First-principles data

Compound & Symmetry & Case & Functional & Remark & Formation enthalpy [eV] \\
\hline
HfZr$_{4}$Se$_{10}$ & C2/m & neutral interstitial selenium, 30-atom supercell, referenced to the pure elements & BEEF-vdW & - & 1.10 \\
ScBi$_{3}$S$_{6}$ & P2$_{1}$/m & neutral bismuth-on-scandium antisite, 40-atom supercell, referenced to the pure elements & DFT-PBEsol & - & 3.55 \\
Mg$_{5}$Sn$_{2}$ & C2/c & neutral magnesium-on-tin antisite, 28-atom host supercell, Mg-rich regime & PET-MAD-S 1.6 (machine-learned potential) & - & 0.32 \\
YCd$_{2}$SbO$_{6}$ & R3 & neutral antimony vacancy, 40-atom supercell, referenced to the pure elements & PET-OMat-S (machine-learned potential) & - & 13.02 \\
La$_{2}$Ir$_{4}$ZnGe$_{3}$ & P$\bar{4}$m2 & neutral nitrogen interstitial, 30-atom supercell, referenced to the pure elements & MACE-MPA-0 (machine-learned potential) & - & 0.42 \\
Sc2Zn3Al & P63/mmc & neutral Zn vacancy, 36-atom cell, from the pure elements & MACE-MPA-0 (machine-learned potential) & - & 1.46 \\
Pb$_{5}$Sn$_{3}$Te$_{8}$ & Cmmm & neutral tin vacancy (site 2 of 2), 32-atom supercell, referenced to the pure elements & DFT-HSE06 & doubtful: it includes the strain energy of another functional's geometry & 1.47 \\
SrZn$_{3}$Sb$_{3}$ & R$\bar{3}$ & neutral zinc-on-antimony antisite, 28-atom supercell, referenced to the pure elements & optB88-vdW & doubtful: it includes the strain energy of another functional's geometry & 0.92 \\
In2AlAs3 & P21 & neutral As interstitial, 48-atom cell, from the pure elements & PET-OMat-S (machine-learned potential) & - & 2.35 \\
Cd$_{6}$SSe$_{4}$Te & Cm & neutral hydrogen interstitial, 36-atom supercell, referenced to the pure elements & DFT (LDA) & doubtful: it includes the strain energy of another functional's geometry & 0.93 \\
Ge$_{3}$C$_{2}$ & Imm2 & neutral hydrogen interstitial, 30-atom host supercell, Ge-rich regime & DFT-HSE06 & doubtful: it includes the strain energy of another functional's geometry & 1.48 \\
InClBr$_{2}$ & C2 & neutral bromine-on-chlorine antisite, 32-atom supercell, referenced to the pure elements & DFT (LDA) & - & 0.18 \\
Hf₃AuN & #221 & V_Au⁰, 40-atom cell, from the pure elements & DFT-PBEsol & - & 4.56 \\
SrSc$_{2}$Te$_{4}$ & P2$_{1}$/m & neutral tellurium vacancy (next to 4 Sc), 28-atom supercell, referenced to the pure elements & DFT-PBEsol & - & 3.19 \\
Ca$_{3}$Cu$_{2}$Ni$_{2}$As$_{4}$ & P$\bar{3}$m1 & neutral copper-on-arsenic antisite (4-fold site), 33-atom supercell, referenced to the pure elements & OFR2 & doubtful: it includes the strain energy of another functional's geometry & 2.57 \\
NbPt$_{12}$Zn$_{3}$ & P4/mmm & neutral platinum-on-zinc antisite (site 2 of 2), 32-atom supercell, referenced to the pure elements & PET-MAD-S 1.6 (machine-learned potential) & - & 1.50 \\